First-principles data

According to r²SCAN+U, BaLaCuTiO6 (No. 28) (remark: the crystal is unstable) has a decomposition energy per O2 released of 0.98 eV per molecule.